Calculated properties

BEEF-vdW predicts that Mo2InGaO8 (No. 44) has a near-Fermi-level density of states (DOS, window half-width ≈ 0.4 eV) of 0.319 states/eV per atom, a spin polarization near the Fermi level of 57.02 % and a largest local magnetic moment (spin contribution) of 1.181 μB.
r²SCAN+rVV10 predicts that a Mn dopant on a Ge site (site 5 of 7) in Ge7C5 (No. 8) (1 in 21) has a near-Fermi-level density of states (DOS, window half-width ≈ 0.4 eV) of 0.157 states/eV per atom, a spin polarization near the Fermi level of 11.92 %, a total magnetic moment per cell of 4.033 μB and a largest local magnetic moment (spin contribution) of 3.289 μB.
PBEsol gives CoPtCu4Al (No. 6) a near-Fermi-level density of states (DOS, window half-width ≈ 0.4 eV) of 0.607 states/eV per atom, a spin polarization near the Fermi level of -36.30 %, a largest local magnetic moment (spin contribution) of 1.665 μB and a ΔH_mix relative to Pt2Cu4Al (R3m) and Co2Cu4Al (R3m) of -4.329 meV/atom.
r2SCAN predicts that Co5Ni4CuAg2 (Cm) has a near-Fermi-level density of states (DOS, window half-width ≈ 0.4 eV) of 0.848 states/eV per atom, a spin polarization near the Fermi level of -66.65 % and a largest local magnetic moment (spin contribution) of 2.050 μB.
r²SCAN+SOC predicts that MgAuBiTe3 (No. 11) has a near-Fermi-level density of states (DOS, window half-width ≈ 0.4 eV) of 0.244 states/eV per atom.
MS-PBEl gives a Sb dopant on a Si site in W2Mo4C5Si (No. 156) (1 in 4) a near-Fermi-level density of states (DOS, window half-width ≈ 0.4 eV) of 0.366 states/eV per atom.
TM gives Pb substituting for Sb in CaFe4Sb12 (Im-3) (1 in 24) a near-Fermi-level density of states (DOS, window half-width ≈ 0.4 eV) of 0.596 states/eV per atom, a spin polarization near the Fermi level of -56.00 %, a total magnetic moment per cell of 4.758 μB and a largest local magnetic moment (spin contribution) of 0.806 μB.
TM gives Nb substituting for Ti in Ti2W (P-3m1) (1 in 36) a near-Fermi-level density of states (DOS, window half-width ≈ 0.4 eV) of 1.384 states/eV per atom.
PBEsol predicts that Sr substituting for Ce in CeNi2Al3 (P6/mmm) (1 in 6) has a near-Fermi-level density of states (DOS, window half-width ≈ 0.4 eV) of 1.361 states/eV per atom.
PBEsol gives TiTaSn4 (I4/mcm) a near-Fermi-level density of states (DOS, window half-width ≈ 0.4 eV) of 0.667 states/eV per atom.
HSE06 gives a neutral native In interstitial in Ca5In2 (No. 15) (28-atom cell) a near-Fermi-level density of states (DOS, window half-width ≈ 0.4 eV) of 0.334 states/eV per atom.
HSE06 gives a Lu dopant on a Sc site in ScRhCu4 (No. 216) (1 in 4) a near-Fermi-level density of states (DOS, window half-width ≈ 0.4 eV) of 0.470 states/eV per atom.
optB88-vdW predicts that Cl substituting for Se (site 2 of 4) in TaWSe2Te2 (P3m1) (1 in 12) has a near-Fermi-level density of states (DOS, window half-width ≈ 0.4 eV) of 0.395 states/eV per atom.
r2SCAN predicts that NpAsSe (No. 129) has a near-Fermi-level density of states (DOS, window half-width ≈ 0.4 eV) of 0.674 states/eV per atom, a spin polarization near the Fermi level of 76.02 % and a largest local magnetic moment (spin contribution) of 3.603 μB.
PBEsol gives a neutral Ag-on-Pd antisite (site 1 of 4) in FePd9Ag2 (P4/mmm) (24-atom cell) a near-Fermi-level density of states (DOS, window half-width ≈ 0.4 eV) of 0.942 states/eV per atom, a spin polarization near the Fermi level of -20.32 %, a total magnetic moment per cell of 9.137 μB and a largest local magnetic moment (spin contribution) of 3.314 μB.
r²SCAN+SOC gives Ti2MoCo (No. 225) a near-Fermi-level density of states (DOS, window half-width ≈ 0.4 eV) of 0.891 states/eV per atom.
r²SCAN+SOC predicts that a Mg dopant on an In site in TiIrRhIn (No. 119) (1 in 8) has a near-Fermi-level density of states (DOS, window half-width ≈ 0.4 eV) of 0.310 states/eV per atom.
r2SCAN predicts that a S dopant on a Te site (next to 3 La, 1 Sc and 2 Y) in La3Y2ScTe6 (No. 2) (1 in 18) has a near-Fermi-level density of states (DOS, window half-width ≈ 0.4 eV) of 0.630 states/eV per atom.
LDA gives a neutral vacant P site in HfV2P (No. 63) (24-atom cell) a near-Fermi-level density of states (DOS, window half-width ≈ 0.4 eV) of 0.806 states/eV per atom.
HSE06 gives Co3GaAl3 (No. 166) a near-Fermi-level density of states (DOS, window half-width ≈ 0.4 eV) of 0.264 states/eV per atom, a spin polarization near the Fermi level of 23.69 % and a largest local magnetic moment (spin contribution) of 0.573 μB.
BEEF-vdW predicts that NiIn6 (No. 123) has a near-Fermi-level density of states (DOS, window half-width ≈ 0.4 eV) of 0.492 states/eV per atom.
r²SCAN-L gives SrCu (No. 12) a near-Fermi-level density of states (DOS, window half-width ≈ 0.4 eV) of 0.605 states/eV per atom.
TM predicts that a neutral Al-on-Pd antisite (8-fold site) in Mg3Pd4Al2 (No. 164) (36-atom cell) has a near-Fermi-level density of states (DOS, window half-width ≈ 0.4 eV) of 0.331 states/eV per atom.
r²SCAN+D3(BJ) predicts that In4S3Se2Te (No. 8) has a near-Fermi-level density of states (DOS, window half-width ≈ 0.4 eV) of 0.057 states/eV per atom.
OFR2 predicts that RuWPt4Al8 (No. 12) has a near-Fermi-level density of states (DOS, window half-width ≈ 0.4 eV) of 0.476 states/eV per atom and a ΔH_mix relative to RuPt2Al4 (R-3m) and WPt2Al4 (R-3m) of 7.019 meV/atom.
PBEsol predicts that Ta2MoPt (P4/mmm) has a near-Fermi-level density of states (DOS, window half-width ≈ 0.4 eV) of 0.792 states/eV per atom.
HSE06 gives a neutral vacant vanadium site (next to 4 Cr and 4 Mo) in V4MoCr3 (No. 47) (32-atom cell) a near-Fermi-level density of states (DOS, window half-width ≈ 0.4 eV) of 0.715 states/eV per atom.
r2SCAN gives HfTi3V2Si4Ge2 (No. 25) a near-Fermi-level density of states (DOS, window half-width ≈ 0.4 eV) of 0.609 states/eV per atom and a highest Γ-point phonon frequency of the simulation cell of 389.5 cm^-1.
PBEsol predicts that Ta substituting for Nb in ZrNbRuC (P-6m2) (1 in 8) has a near-Fermi-level density of states (DOS, window half-width ≈ 0.4 eV) of 0.602 states/eV per atom.
r²SCAN+D3(BJ)-ATM gives a neutral Rh-on-Ti antisite (next to 7 Rh and 1 Ti) in Ti4Rh3 (No. 148) (28-atom cell) a near-Fermi-level density of states (DOS, window half-width ≈ 0.4 eV) of 0.924 states/eV per atom.
SCAN+rVV10 predicts that a neutral vacant Ir site (site 2 of 3) in La2TiIr4Ge3 (No. 115) (30-atom cell) has a near-Fermi-level density of states (DOS, window half-width ≈ 0.4 eV) of 0.685 states/eV per atom.
WC gives uranium nitride chloride (No. 129) (remark: doubtful) a near-Fermi-level density of states (DOS, window half-width ≈ 0.4 eV) of 1.579 states/eV per atom and a spin polarization near the Fermi level of 93.89 %.